CaV5O7 (space group P21/c) by r2SCAN+U => magnetization M 0.0 μ_B/atom